Computed values

DFT (r2SCAN) gives Zn substituting for Fe in BaFe4Sb12 (Im-3) (1 in 8) (remark: doubtful) a DOS near EF (about ±0.4 eV) of 0.379 states/eV per atom, a DOS spin polarization near EF of -5.39 %, a total magnetic moment per cell of 2.027 μB and a largest atomic spin magnetic moment of 1.765 μB.
r²SCAN+SOC predicts that TiMo₅Al₂ intermetallic (P4̄m2, #115) has a DOS near EF (about ±0.4 eV) of 0.588 states/eV per atom.